DFT results

HSE06 predicts that the (110) surface of RhCo [I41/amd] (5.1 Å film) has a N(E) within ~0.2 eV of E_F of 0.282 states/eV per atom and a largest local spin magnetic moment μ_spin of 2.408 μ_B.

PBEsol gives a neutral C vacancy defect (Vac_C) (site 4 of 6) in Mo₂WCr₃C₆ [P3m1, #156] (simulation box of 48 atoms) a N(E) within ~0.4 eV of E_F of 0.363 states/eV per atom.

GW (G0W0 from r2SCAN) predicts that Mg3Nb2O7F [P1] (close pair) has a calculated maximum bandgap in the neighbourhood of the Fermi energy of 3.157 eV and a calculated E_LUMO − E_HOMO of 2.335 eV.

LDA gives the (100) surface of Rb2NiS2 [Immm] (10.3 Å film) (remark: doubtful: it includes the strain energy of another functional's geometry) a surface formation energy of 0.78 J/m².

HSE06 predicts that MgPd4Zn3 [P4/mmm] has a N(E) within ~0.4 eV of E_F of 0.193 states/eV per atom.

PBEsol+DMFT predicts that a neutral Se vacancy defect (Vac_Se) (3-fold site) in Cr₄SbSe₈ [R3̄m, #166] (simulation box of 26 atoms) has a long-time d-shell moment in the paramagnet (maximum over sites) of 3.466 μ_B and a maximum instantaneous local moment of a d shell of 3.664 μ_B.

PBEsol predicts that a (110)-oriented CuPdZrMg surface [F4̄3m, #216] (9.1 Å thick film) has a surface formation energy of 1.53 J/m².

r2SCAN gives Tc2PdPtO8 [P-1] a Pt–neighbour distance averaged over the 6 closest atoms of 2.032 angstrom.

LDA predicts that Cr incorporated on the Sn sublattice (Cr_Sn) in rock salt SnTe [Fm3̄m, #225] (sublattice concentration 1/16) (remark: doubtful: it includes the strain energy of another functional's geometry) has a substitution energy of 1.76 eV.

HSE06 predicts that the (001) surface of Nb2W [I4/mmm] (19.4 Å film) has a N(E) within ~0.2 eV of E_F of 0.754 states/eV per atom.

RS-DDH predicts that PdRb₂P₂ [Cmcm, #63] has a calculated maximum bandgap in the neighbourhood of the Fermi energy of 1.994 eV and a calculated E_LUMO − E_HOMO of 1.994 eV.

TM gives In₄Cu₄La₃ [I4̄3m, #217] (remark: doubtful: it includes the strain energy of another functional's geometry) a ΔH_f of -0.32 eV atom⁻¹.